First-principles data

| Compound | Symmetry | Case | Theory | Remark | Result |
|---|---|---|---|---|---|
| B2 IrAl | - | Pt_Al center, 1-in-16 replacement | LAK | - | electronic DOS in a window of about ±0.4 eV centered on the Fermi energy 0.225 states/eV per atom |
| SnGeTe3 | P-31m | - | rVV10 | - | electronic DOS in a window of about ±0.4 eV centered on the Fermi energy 0.420 states/eV per atom |
| MgAu₈Al₂ | P1̄ | Si_Al center, 1-in-6 replacement | r²SCAN+SOC | - | electronic DOS in a window of about ±0.4 eV centered on the Fermi energy 0.235 states/eV per atom |
| HfTiSe₃Te | P2₁/m | - | rVV10 | - | electronic DOS in a window of about ±0.4 eV centered on the Fermi energy 0.416 states/eV per atom |
| K₂Na₃LiNi₂O₄ | C222 | - | DFT-PBEsol | doubtful: the average over energy may be far from the value at the Fermi level itself, and can even change the other way | electronic DOS in a window of about ±0.4 eV centered on the Fermi energy 0.448 states/eV per atom |
| ordered Hf₀.₂Ti₀.₈N | I4/mmm | Ta_Hf center, 1-in-5 replacement | DFT-HSE06 | - | electronic DOS in a window of about ±0.4 eV centered on the Fermi energy 0.332 states/eV per atom |
| Hf₂TaNbC₄ | I4/mmm | Si_C center (next to 4 Hf, 1 Nb and 1 Ta), 1-in-16 replacement | DFT-PBEsol | - | electronic DOS in a window of about ±0.4 eV centered on the Fermi energy 0.295 states/eV per atom |
| Ti₃AuH₃ | Pm3̄n | Sb_Au center, 1-in-4 replacement | PBEsol+SOC | - | electronic DOS in a window of about ±0.4 eV centered on the Fermi energy 0.555 states/eV per atom |
| Ti₂PtAl₃ | Imma | - | WC | - | electronic DOS in a window of about ±0.4 eV centered on the Fermi energy 0.636 states/eV per atom |
| HfRhSi | Pnma | neutral Rh vacancy, 24-atom cell | DFT-PBEsol | - | electronic DOS in a window of about ±0.4 eV centered on the Fermi energy 0.633 states/eV per atom |
| AgInSe2 | R-3m | - | DFT-r2SCAN | - | electronic DOS in a window of about ±0.4 eV centered on the Fermi energy 0.277 states/eV per atom |
| Sr₂Pd₄BiSb | C2/c | - | r²SCAN+SOC | - | electronic DOS in a window of about ±0.4 eV centered on the Fermi energy 0.419 states/eV per atom |
| Ti6ZnGa | P4/mmm | neutral Zn-on-Ti antisite (next to 4 Ga and 8 Ti), 32-atom cell | DFT-r2SCAN | - | electronic DOS in a window of about ±0.4 eV centered on the Fermi energy 1.075 states/eV per atom |
| Hf₂Ta₂SSe₇ | P3m1 | - | r²SCAN+D3(BJ) | - | electronic DOS in a window of about ±0.4 eV centered on the Fermi energy 0.344 states/eV per atom |
| Y3Ni6Al2 | Im-3m | Zn substituting for Al, 1 in 8 | DFT-HSE06 | - | electronic DOS in a window of about ±0.4 eV centered on the Fermi energy 0.411 states/eV per atom |
| Mg4Zr5 | I4/mmm | - | SCAN+rVV10 | - | electronic DOS in a window of about ±0.4 eV centered on the Fermi energy 0.998 states/eV per atom |
| PtSi₂ | Pnnm | - | DFT-r2SCAN | - | electronic DOS in a window of about ±0.4 eV centered on the Fermi energy 0.304 states/eV per atom |
| Sc₂AsTe | P6₃/mmc | neutral Asᵢ center, 32-atom simulation cell | r²SCAN+D3(BJ)-ATM | doubtful: the average over energy may be far from the value at the Fermi level itself, and can even change the other way | electronic DOS in a window of about ±0.4 eV centered on the Fermi energy 0.451 states/eV per atom |
| Pd₂Ge | P31m | Mn_Ge center (site 1 of 2), 1-in-9 replacement | HISS | - | electronic DOS in a window of about ±0.4 eV centered on the Fermi energy 0.206 states/eV per atom; spin polarization near the Fermi level 3.34 %; total magnetization of the cell 5.053 Bohr magnetons; maximum spin magnetic moment on a single atom 4.511 Bohr magnetons |
| Sr₂Pd₄As₃ | C2 | neutral Bᵢ center, 36-atom simulation cell | DFT-r2SCAN | doubtful | electronic DOS in a window of about ±0.4 eV centered on the Fermi energy 0.364 states/eV per atom |
| Hf₄ZrC₂N₃ | I4mm | neutral Vac_N center (site 3 of 3), 50-atom simulation cell | DFT-HSE06 | - | electronic DOS in a window of about ±0.4 eV centered on the Fermi energy 0.206 states/eV per atom |
| Y₆BiO₁₂ | R3̄ | N_O center (4-fold site), 8.33% N-doped | r²SCAN+D3(BJ)+SOC | - | electronic DOS in a window of about ±0.4 eV centered on the Fermi energy 0.010 states/eV per atom |
| Hf₂Zr₂Co₂In₅ | P2/m | neutral Co_In center (next to 1 Co, 4 Hf, 5 In and 2 Zr), 33-atom simulation cell | DFT-HSE06 | doubtful: the cells may be in different spin or electronic states, so their differences needn't come from the stated change | electronic DOS in a window of about ±0.4 eV centered on the Fermi energy 0.382 states/eV per atom |
| Ca3Pd2Ag7 | R-3m | Co substituting for Pd, 25% Co | DFT-PBEsol | - | electronic DOS in a window of about ±0.4 eV centered on the Fermi energy 0.546 states/eV per atom; spin polarization near the Fermi level -23.76 %; total magnetization of the cell 1.421 Bohr magnetons; maximum spin magnetic moment on a single atom 1.575 Bohr magnetons |